[HSE12s] Al₄Se₃Po₂ [C2/m]: average DOS within approximately ±0.2 eV of the Fermi level = 0.242 states/eV per atom
[GGA-PBEsol] Ti₂Sn [I4/mmm]: average DOS within approximately ±0.2 eV of the Fermi level = 1.067 states/eV per atom, mean Fermi speed = 1.906 10⁵ m/s
[r2SCAN+SOC] MoRh2Zn [P4/mmm]: average DOS within approximately ±0.2 eV of the Fermi level = 0.551 states/eV per atom, mean Fermi speed = 5.839 10⁵ m/s
[r2SCAN meta-GGA] Au₅AgSi [P4/mmm] (remark: doubtful): average DOS within approximately ±0.2 eV of the Fermi level = 0.316 states/eV per atom
[HISS] HfRu₂In [Fm3̄m]: average DOS within approximately ±0.2 eV of the Fermi level = 0.536 states/eV per atom, mean Fermi speed = 4.757 10⁵ m/s
[HSE06 hybrid DFT] Hf₇Ir [I4/mmm]: average DOS within approximately ±0.2 eV of the Fermi level = 0.998 states/eV per atom
[HSE06 hybrid DFT] CdGa₃ [P4/mmm]: average DOS within approximately ±0.2 eV of the Fermi level = 0.313 states/eV per atom, mean Fermi speed = 15.68 10⁵ m/s
[HSE06 hybrid DFT] Pt₄Cu [I4/m]: average DOS within approximately ±0.2 eV of the Fermi level = 0.666 states/eV per atom, shear modulus (VRH average) = 66.01 GPa, Young's modulus (Voigt–Reuss–Hill average) = 181.5 GPa, elastic modulus C11 = 305.4 GPa, elastic modulus C12 = 185.4 GPa, elastic modulus C13 = 223.2 GPa
[WC] VNb [Cmmm]: average DOS within approximately ±0.2 eV of the Fermi level = 1.525 states/eV per atom, mean Fermi speed = 4.152 10⁵ m/s
[HSEsol] Ti₃Cu₂ [I4/mmm], at 4 GPa: average DOS within approximately ±0.2 eV of the Fermi level = 0.725 states/eV per atom
[r2SCAN-L] InGaBSb₃ [Cm]: average DOS within approximately ±0.2 eV of the Fermi level = 0.027 states/eV per atom
[rVV10] 2H-NbSe₂, biaxially strained by +4.5% in the (0001) plane, cell otherwise fixed: average DOS within approximately ±0.2 eV of the Fermi level = 1.151 states/eV per atom, strain energy per atom = 47.70 meV per atom, avg. in-plane stress (+ = tension) = 6.630 GPa
[TM] HfZrPd₂Cu₂Al₂ [P4̄m2]: average DOS within approximately ±0.2 eV of the Fermi level = 0.409 states/eV per atom
[r2SCAN+rVV10] Ga₄PAsSb₂ [R3m], at 4.5 GPa: average DOS within approximately ±0.2 eV of the Fermi level = 0.015 states/eV per atom
[GGA-PBEsol] CsCdBi [P4/nmm]: average DOS within approximately ±0.2 eV of the Fermi level = 0.124 states/eV per atom, shear modulus (VRH average) = 8.80 GPa, Young's modulus (Voigt–Reuss–Hill average) = 22.39 GPa, elastic modulus C11 = 35.99 GPa, elastic modulus C12 = 7.26 GPa, elastic modulus C13 = 10.43 GPa
[GGA-PBEsol] NbSiAs [P4/nmm], under biaxial strain of -1% in the (110) plane: average DOS within approximately ±0.2 eV of the Fermi level = 0.193 states/eV per atom, direction-averaged Drude plasma frequency = 2.284 eV, ρ0λ averaged over transport directions = 41.80 10⁻¹⁶ Ω m², strain energy per atom = 4.188 meV per atom, avg. in-plane stress (+ = tension) = -4.341 GPa